[r2SCAN+rVV10] bilayer of GaSe-type Ga2SSe (S-Ga-Ga-Se from the bottom) on GaS with its upper layer shifted 5/12 of the cell's long diagonal from AbbA AccA stacking, sites lettered from the bottom, anions in capitals, strained to a common lattice, AbbA BaaB is at 1/3 (remark: not checked against measurements): ΔE w.r.t. AbbA BaaB stacking = 7.90 meV per unit cell, interlayer spacing d (between the facing atomic planes) = 3.255 Å, potential step ΔV (upper minus lower vacuum) = 214.1 mV